We ran r2SCAN ΔSCF on HSE06 geometries on a Si atom (bonded to 3 O at 1.66 to 1.84 Å and 1 Hf at 2.80 Å; 1.3 Å from the defect's centre; 0.7 Å into the amorphous SiO2 from the SiO2/HfO2 interface nearest the channel's upper face) at an O vacancy (charge 0; 0.1 Å into the amorphous HfO2 from the SiO2/HfO2 interface nearest the channel's upper face) in a stack of HfO2/SiO2 on Si(001) (remark: atoms' shifts narrowly missed their lab check; one small model of the interface; includes a wider rearrangement of the stack; atoms move off their sites; a final state kept from drawing electrons into an empty level; the frozen core made Si's shifts 12% too large in test molecules; includes this model's interface dipole) and found that its Si 2p CLS vs. the average BE inside defect-free Si is 2.66 eV.